DFT results

When a surface Hf atom (bonded to 6 O, and to Cl of the adsorbate; 1.8 Å below the adsorbate-free surface's top heavy atom; one of 3 alike) beside reacted HfCl4 (split into Cl3Hf (on Hf and O) and Cl (on Hf)) on hydroxylated (-111) surface of monoclinic HfO2 with 2.3 terminal and 2.3 bridging OH groups per nm² (at a coverage of 0.76/nm²) is calculated with r²SCAN on r²SCAN+rVV10 geometries (remark: other products may be lower), the Bader atomic charge q(Hf) in the electronic ground state is 2.60 e, the Hf Bader charge (core-hole state, incl. hole charge) is 2.73 e and the spread of initial-state Hf 4f7/2 binding-energy shifts over like sites (maximum minus minimum) is 0.16 eV.